Relaxed structures from a DFT study of interstitial Li at the P core of the perfect 60° dislocation in InP (F-43m)

They can include metastable forms and reference structures, such as a clean host or a free molecule. Learned potentials proposed many of the starting structures, and made any amorphous part.

The defect in the dipole's cell (In288LiP288, charge +3), relaxed in r2SCAN:
577
Lattice="19.6787 -20.5315 -0.9592 23.5939 20.5315 0.4259 0 0 16.707" pbc="T T T"
P 25.77 -0.478 -0.296
In 13.788 0.179 -0.123
P 23.947 -3.854 -0.015
In 19.061 -2.983 -0.03
In 26.36 -2.995 -0.017
P 21.723 -7.263 0.14
In 24.129 -6.415 0.118
P 16.705 -3.879 0.051
P 31.582 -3.578 0.112
P 21.526 -17.548 0.18
In 16.814 -16.708 0.24
In 23.975 -16.674 0.167
P 24.142 -14.109 0.213
In 19.347 -13.253 0.238
In 26.582 -13.274 0.245
P 19.388 -10.695 0.246
P 26.649 -10.689 0.212
In 21.785 -9.825 0.199
P 29.096 -7.197 0.169
In 16.911 -6.433 0.195
In 31.524 -6.231 0.215
P 16.963 -14.157 0.306
In 14.634 -9.905 0.322
In 29.077 -9.805 0.253
P 14.566 -7.371 0.28
In 12.11 -3.265 0.338
In 34.21 -2.901 0.407
P 12.242 -10.715 0.495
In 9.799 -6.604 0.597
P 42.169 -0.483 0.555
In 37.476 0.423 0.593
P 7.399 -7.339 0.715
P 9.778 -4.099 0.72
P 35.007 -0.426 0.682
P 38.008 2.942 0.746
In 5.347 -2.968 0.833
P 11.644 -0.831 0.924
In 33.453 4.053 0.924
In 35.857 7.294 0.858
P 6.027 -0.479 1.033
In 8.533 0.24 0.958
P 33.443 6.561 0.977
In 1.348 0.449 1.069
P 9.248 2.811 1.147
P 31.095 3.172 1.059
In 31.014 10.671 1.07
In 28.664 7.34 1.159
P 28.62 9.866 1.181
P 11.781 6.288 1.323
P 26.315 6.412 1.301
P 14.216 9.827 1.289
P 21.494 9.809 1.343
In 16.657 10.672 1.343
In 23.893 10.682 1.293
P 23.956 13.238 1.321
P 16.733 13.25 1.335
In 26.346 14.133 1.255
P 26.543 16.685 1.337
In 11.82 3.692 1.408
In 26.455 3.868 1.364
P 19.129 6.398 1.414
In 14.21 7.226 1.372
In 21.538 7.253 1.382
In 19.181 14.085 1.361
P 19.412 16.645 1.421
In 21.871 17.532 1.413
P 24.113 2.95 1.494
P 16.886 2.957 1.527
In 19.297 3.846 1.517
P 29.326 -0.429 1.741
P 22.163 -0.466 1.797
In 17.469 0.446 1.819
In 24.536 0.42 1.756
P 15.155 -0.51 1.945
In 22.675 -2.993 2.044
In 31.429 0.851 2.025
P 20.285 -3.854 2.076
P 27.69 -3.81 2.104
In 30.132 -2.901 2.141
P 25.383 -7.252 2.216
In 20.496 -6.409 2.217
In 27.804 -6.385 2.239
In 15.585 -3.044 2.178
P 17.946 -17.592 2.316
In 20.355 -16.666 2.267
P 20.527 -14.11 2.319
In 22.937 -13.236 2.292
P 22.998 -10.674 2.286
In 18.193 -9.835 2.332
In 25.417 -9.824 2.286
P 18.113 -7.28 2.284
P 32.735 -7.17 2.327
P 13.36 -4.178 2.323
In 15.812 -13.264 2.395
P 15.817 -10.723 2.414
P 30.28 -10.727 2.357
In 13.414 -6.68 2.424
In 35.208 -6.396 2.46
P 35.395 -3.82 2.501
In 37.911 -3.004 2.548
In 11.038 -9.924 2.601
In 41.019 0.413 2.636
P 11.009 -7.406 2.657
P 38.57 -0.498 2.672
In 6.276 -6.465 2.826
In 34.057 0.671 2.809
In 36.954 3.91 2.843
P 6.351 -3.922 2.926
In 8.735 -3.188 2.854
P 37.016 6.438 2.929
P 34.563 3.153 2.989
P 11.658 -0.94 3.136
In 32.26 7.358 3.082
P 32.214 9.873 3.143
P 9.47 -0.711 3.22
P 2.508 -0.441 3.151
In 4.986 0.449 3.161
P 5.501 2.978 3.213
In 8.012 3.739 3.248
In 29.921 4.036 3.161
P 29.87 6.545 3.235
P 8.118 6.332 3.289
In 27.448 10.71 3.285
P 27.478 13.25 3.337
In 10.557 7.197 3.396
In 25.124 7.272 3.395
P 17.874 9.816 3.438
P 25.072 9.82 3.377
In 13.01 10.744 3.363
In 20.298 10.667 3.434
P 20.375 13.229 3.445
In 22.793 14.104 3.42
P 13.172 2.917 3.547
P 27.65 3 3.458
P 15.473 6.392 3.478
P 22.743 6.391 3.475
In 17.903 7.25 3.496
P 23.033 16.661 3.489
In 25.456 17.578 3.451
P 20.531 2.962 3.627
In 15.622 3.827 3.589
In 22.914 3.841 3.571
In 28.087 0.492 3.79
P 25.767 -0.477 3.878
In 13.742 0.435 3.867
In 20.992 0.433 3.891
P 18.625 -0.457 3.95
P 23.944 -3.853 4.153
In 19.109 -2.987 4.172
In 26.358 -2.994 4.157
P 21.522 -17.541 4.345
In 23.968 -16.649 4.33
P 21.719 -7.262 4.309
P 29.096 -7.194 4.344
In 24.127 -6.414 4.29
P 16.762 -3.896 4.276
P 31.582 -3.577 4.288
In 12.103 -3.281 4.301
In 16.813 -16.704 4.409
P 24.137 -14.091 4.379
In 19.345 -13.251 4.411
In 26.58 -13.266 4.396
P 19.384 -10.693 4.415
P 26.649 -10.682 4.377
In 21.782 -9.823 4.37
In 29.077 -9.801 4.427
In 16.934 -6.449 4.388
In 31.524 -6.229 4.391
P 16.959 -14.152 4.471
In 14.648 -9.934 4.534
P 14.598 -7.406 4.525
In 34.209 -2.9 4.583
P 12.248 -10.73 4.666
P 42.143 -0.48 4.716
In 9.834 -6.613 4.773
In 37.474 0.426 4.765
P 7.424 -7.331 4.894
P 9.817 -4.093 4.913
P 35.005 -0.425 4.857
P 38.006 2.946 4.918
In 35.859 7.28 5.034
In 5.388 -2.948 5.056
In 33.452 4.048 5.1
In 1.308 0.461 5.208
P 31.095 3.165 5.235
P 33.443 6.555 5.153
In 31.024 10.674 5.25
P 6.167 -0.458 5.264
In 28.668 7.343 5.339
In 8.698 0.399 5.398
P 9.254 2.905 5.396
P 28.627 9.871 5.361
In 26.351 14.14 5.441
In 26.459 3.872 5.542
P 11.784 6.283 5.508
P 26.319 6.416 5.479
In 14.208 7.229 5.549
P 14.216 9.83 5.468
P 21.493 9.806 5.522
In 16.657 10.675 5.521
In 23.893 10.683 5.472
P 23.96 13.241 5.501
P 16.731 13.253 5.511
In 19.179 14.086 5.534
P 26.573 16.695 5.531
In 11.809 3.673 5.589
P 19.126 6.385 5.593
In 21.534 7.248 5.562
P 19.404 16.647 5.59
In 21.858 17.533 5.573
P 16.875 2.956 5.709
P 24.117 2.952 5.671
In 19.296 3.826 5.7
P 29.322 -0.43 5.918
In 24.566 0.427 5.947
P 14.897 -0.523 6.001
P 22.206 -0.47 5.999
In 17.298 0.419 5.96
In 22.704 -3 6.231
In 31.429 0.845 6.202
P 20.32 -3.863 6.271
P 27.687 -3.81 6.28
In 15.539 -3.038 6.329
In 30.13 -2.902 6.318
In 20.353 -16.665 6.437
P 25.38 -7.251 6.389
In 20.513 -6.419 6.402
In 27.802 -6.385 6.415
P 17.942 -17.586 6.489
P 20.524 -14.107 6.494
In 22.934 -13.231 6.468
P 22.994 -10.668 6.461
P 30.28 -10.716 6.533
In 18.206 -9.847 6.516
In 25.415 -9.823 6.457
P 18.133 -7.294 6.473
P 32.735 -7.166 6.504
P 13.243 -4.021 6.458
In 15.82 -13.292 6.579
P 15.838 -10.758 6.606
In 13.378 -6.566 6.585
In 35.209 -6.394 6.637
P 35.395 -3.818 6.678
In 37.911 -3.002 6.724
In 11.054 -9.944 6.772
P 11.019 -7.426 6.834
P 38.565 -0.496 6.846
In 41.01 0.419 6.807
In 6.293 -6.461 7.003
In 34.058 0.669 6.988
In 36.954 3.904 7.022
P 6.419 -3.914 7.123
In 8.827 -3.202 7.089
P 37.016 6.431 7.109
P 34.562 3.151 7.167
P 2.432 -0.435 7.288
In 4.871 0.486 7.256
In 29.923 4.031 7.337
In 32.262 7.352 7.258
P 32.223 9.868 7.319
P 5.471 3.002 7.378
In 7.961 3.834 7.441
P 29.872 6.54 7.412
P 8.099 6.4 7.463
In 13.01 10.749 7.54
In 27.45 10.712 7.461
P 27.49 13.255 7.515
P 9.679 -0.784 7.636
P 27.651 2.998 7.636
In 10.556 7.211 7.568
In 25.122 7.271 7.572
P 17.865 9.804 7.614
P 25.073 9.82 7.554
In 20.289 10.658 7.61
P 20.363 13.221 7.62
In 22.778 14.098 7.593
In 25.407 17.579 7.604
P 13.14 2.851 7.723
In 22.913 3.835 7.748
P 15.457 6.371 7.656
P 22.742 6.386 7.652
In 17.89 7.235 7.671
P 22.999 16.655 7.655
P 20.528 2.958 7.808
In 15.586 3.802 7.766
In 20.946 0.423 8.038
In 28.095 0.491 7.975
P 18.561 -0.463 8.068
P 25.777 -0.48 8.068
In 13.736 0.368 8.083
P 23.953 -3.858 8.344
In 19.093 -2.987 8.332
In 26.366 -2.997 8.34
P 16.743 -3.894 8.418
P 21.512 -17.541 8.52
In 23.954 -16.644 8.508
P 21.726 -7.267 8.498
P 29.096 -7.19 8.521
In 24.133 -6.419 8.473
P 31.583 -3.576 8.465
In 16.816 -16.709 8.594
P 24.132 -14.085 8.556
In 19.349 -13.257 8.594
In 26.568 -13.24 8.585
P 19.389 -10.698 8.604
P 26.644 -10.664 8.558
In 21.787 -9.828 8.555
In 29.077 -9.796 8.605
In 16.929 -6.451 8.557
In 31.525 -6.228 8.569
In 12.148 -3.453 8.647
P 16.962 -14.156 8.664
In 14.643 -9.924 8.689
P 14.584 -7.391 8.657
In 34.211 -2.9 8.761
P 11.587 -0.941 8.783
P 12.248 -10.73 8.851
P 42.127 -0.482 8.887
In 37.479 0.424 8.947
In 9.816 -6.717 8.956
P 35.009 -0.425 9.036
P 7.398 -7.375 9.073
P 9.819 -4.221 9.125
P 38.008 2.944 9.098
In 5.307 -2.954 9.188
In 35.861 7.28 9.214
In 33.454 4.048 9.278
P 33.444 6.556 9.332
P 5.908 -0.434 9.368
In 1.287 0.465 9.379
In 8.321 0.46 9.425
P 31.097 3.165 9.413
In 31.009 10.637 9.424
P 9.164 2.905 9.535
In 28.659 7.326 9.513
P 28.612 9.85 9.537
P 14.209 9.82 9.643
In 23.886 10.678 9.648
In 26.334 14.133 9.609
In 11.742 3.643 9.735
In 26.453 3.861 9.719
P 11.763 6.264 9.674
P 26.31 6.404 9.656
In 14.19 7.215 9.723
In 21.531 7.244 9.738
P 21.487 9.801 9.697
In 16.65 10.666 9.697
P 16.727 13.246 9.687
P 23.945 13.234 9.674
In 19.173 14.081 9.712
P 26.511 16.688 9.683
P 19.121 6.385 9.769
P 19.398 16.643 9.768
In 21.851 17.53 9.753
P 24.109 2.944 9.85
P 16.87 2.952 9.883
In 19.288 3.829 9.876
P 29.331 -0.431 10.099
In 17.355 0.425 10.14
In 24.535 0.417 10.117
P 14.992 -0.534 10.184
P 22.164 -0.473 10.162
P 20.293 -3.86 10.445
In 22.682 -3 10.405
In 31.436 0.848 10.386
P 27.694 -3.81 10.462
In 15.594 -3.043 10.51
In 30.135 -2.902 10.498
In 20.356 -16.673 10.623
P 22.999 -10.675 10.644
In 25.417 -9.823 10.645
P 25.385 -7.251 10.573
In 20.502 -6.416 10.579
In 27.806 -6.385 10.595
P 17.947 -17.597 10.67
P 20.529 -14.115 10.676
In 22.939 -13.238 10.654
P 30.278 -10.722 10.709
In 18.197 -9.842 10.694
P 18.118 -7.286 10.652
P 32.734 -7.17 10.681
P 13.375 -4.177 10.695
In 15.815 -13.265 10.759
P 15.818 -10.723 10.788
In 13.418 -6.693 10.793
In 35.207 -6.397 10.814
P 35.395 -3.821 10.856
In 37.911 -3.005 10.904
In 11.047 -9.96 10.966
P 11.024 -7.445 11.031
P 38.57 -0.5 11.027
In 41.02 0.41 10.995
P 11.406 -0.901 11.12
In 6.253 -6.496 11.17
In 8.647 -3.229 11.158
In 34.065 0.67 11.168
In 36.958 3.907 11.201
P 6.278 -3.957 11.263
P 34.566 3.153 11.345
P 37.018 6.435 11.29
P 9.272 -0.742 11.434
In 32.259 7.347 11.438
P 2.376 -0.435 11.473
In 4.792 0.501 11.459
In 29.921 4.03 11.514
P 32.216 9.862 11.5
P 5.453 3.003 11.557
In 7.948 3.832 11.613
P 8.09 6.401 11.641
P 29.869 6.538 11.589
In 27.436 10.695 11.637
In 10.548 7.203 11.737
In 25.115 7.261 11.749
P 25.06 9.808 11.731
In 13.008 10.743 11.716
P 27.455 13.233 11.687
P 27.65 2.996 11.812
P 15.451 6.37 11.829
P 22.734 6.379 11.83
In 17.885 7.231 11.848
P 17.862 9.8 11.791
In 20.286 10.655 11.787
P 20.36 13.218 11.797
In 22.775 14.095 11.771
P 22.995 16.652 11.836
In 25.405 17.573 11.792
P 13.114 2.893 11.877
In 15.579 3.8 11.938
In 22.904 3.829 11.927
P 20.518 2.953 11.985
In 13.588 0.388 12.109
In 28.087 0.489 12.146
P 25.769 -0.482 12.233
In 20.936 0.42 12.226
P 18.549 -0.465 12.269
P 23.946 -3.858 12.514
In 19.087 -2.989 12.525
In 26.36 -2.998 12.514
In 24.13 -6.419 12.65
P 16.735 -3.886 12.631
P 31.586 -3.577 12.645
In 12.009 -3.25 12.576
P 21.514 -17.547 12.708
In 23.959 -16.658 12.702
P 24.136 -14.097 12.743
P 26.646 -10.675 12.743
In 21.786 -9.829 12.731
P 21.723 -7.267 12.67
P 29.098 -7.195 12.7
In 16.922 -6.441 12.743
In 31.526 -6.23 12.746
In 16.818 -16.712 12.768
P 16.964 -14.159 12.83
In 19.351 -13.258 12.771
In 26.573 -13.255 12.775
P 19.389 -10.699 12.776
In 29.078 -9.801 12.783
In 14.64 -9.911 12.902
P 14.58 -7.377 12.914
In 34.214 -2.901 12.94
P 12.25 -10.732 13.04
In 9.826 -6.601 13.114
P 42.133 -0.486 13.082
In 37.486 0.422 13.127
P 7.418 -7.327 13.24
P 9.757 -4.076 13.224
P 35.014 -0.426 13.215
P 38.01 2.943 13.277
In 5.317 -2.954 13.388
In 35.861 7.279 13.397
P 5.928 -0.445 13.498
In 33.453 4.049 13.456
P 33.444 6.556 13.511
In 8.389 0.39 13.595
In 1.294 0.458 13.593
P 31.096 3.167 13.59
In 31.022 10.677 13.602
P 9.183 2.889 13.687
In 28.667 7.343 13.691
P 28.626 9.87 13.712
P 26.318 6.413 13.832
P 14.21 9.818 13.821
In 23.882 10.674 13.826
In 26.331 14.13 13.791
In 11.753 3.668 13.911
In 26.457 3.869 13.895
P 11.766 6.276 13.853
P 19.112 6.372 13.945
In 14.196 7.213 13.904
In 21.522 7.237 13.915
P 21.483 9.795 13.875
In 16.65 10.665 13.874
P 16.727 13.245 13.865
P 23.943 13.23 13.852
In 19.174 14.08 13.89
P 19.399 16.641 13.948
P 26.519 16.683 13.871
In 21.853 17.527 13.937
P 24.115 2.949 14.025
P 16.848 2.94 14.053
In 19.274 3.813 14.056
P 14.793 -0.521 14.321
P 22.184 -0.473 14.328
P 29.324 -0.431 14.272
In 17.221 0.398 14.289
In 24.549 0.423 14.289
P 20.304 -3.859 14.622
P 27.689 -3.812 14.636
In 22.69 -2.999 14.581
In 31.43 0.846 14.555
In 15.474 -3.028 14.668
In 30.131 -2.903 14.672
In 20.357 -16.674 14.806
In 22.94 -13.242 14.835
P 22.997 -10.677 14.822
In 25.417 -9.828 14.824
P 18.126 -7.287 14.826
P 25.382 -7.255 14.75
In 20.506 -6.415 14.753
In 27.804 -6.388 14.771
P 13.14 -3.918 14.811
P 17.946 -17.592 14.851
P 20.529 -14.115 14.855
In 15.82 -13.289 14.931
P 30.28 -10.723 14.887
In 18.204 -9.84 14.868
P 32.736 -7.169 14.858
P 15.839 -10.754 14.959
In 13.333 -6.475 14.951
In 35.21 -6.396 14.992
P 35.4 -3.82 15.035
In 11.047 -9.909 15.132
In 37.917 -3.004 15.085
P 10.995 -7.386 15.195
P 38.577 -0.499 15.21
In 41.028 0.411 15.186
In 6.293 -6.43 15.346
In 34.059 0.669 15.341
P 6.418 -3.888 15.436
In 8.799 -3.046 15.366
In 36.955 3.903 15.379
P 9.582 -0.641 15.497
P 34.563 3.151 15.522
P 37.018 6.43 15.469
In 32.262 7.364 15.612
P 2.445 -0.445 15.664
In 4.899 0.456 15.651
P 5.479 2.977 15.739
In 29.923 4.037 15.69
P 32.222 9.881 15.675
In 7.979 3.789 15.789
P 8.102 6.367 15.825
P 29.873 6.547 15.765
In 27.452 10.72 15.812
In 10.549 7.203 15.918
In 25.123 7.273 15.923
P 25.075 9.823 15.905
In 13.01 10.745 15.892
P 27.494 13.263 15.86
P 27.652 3.001 15.989
P 15.441 6.338 16.008
P 22.742 6.387 16.003
In 17.876 7.218 16.024
P 17.859 9.791 15.967
In 20.283 10.651 15.964
P 20.361 13.215 15.975
In 22.776 14.094 15.95
P 23.002 16.651 16.017
In 25.414 17.573 15.974
P 13.096 2.757 16.064
In 15.563 3.758 16.118
In 22.911 3.835 16.1
P 20.525 2.958 16.157
In 28.088 0.493 16.323
Li 10.942 1.264 16.306
P 18.547 -0.457 16.393
In 20.936 0.42 16.371
